{"formula": "As3Ba3N8O6P3", "sg": "No. 1", "xc": "SCAN", "remark": "doubtful: it includes the strain energy of another functional's geometry", "energy of mixing from Ba3P6N8O6 and Ba3As6N8O6 in the P-3 structure [meV/atom]": 0.545}